First-principles data

crystal  symmetry  case  functional  DOS near EF (about ±0.2 eV) [states/eV per atom]  average Fermi velocity [10⁵ m/s]  spin polarization ratio near the Fermi energy [%]  largest on-site spin moment [μ_B]  E_strained − E_unstrained [meV/atom]  stress along the uniaxial loading direction (positive for tension) [GPa]
1T-vanadium diselenide  P-3m1  uniaxial strain ε = -1% along [0001]  rVV10  0.547  2.722  10.39  0.850  0.221  -0.404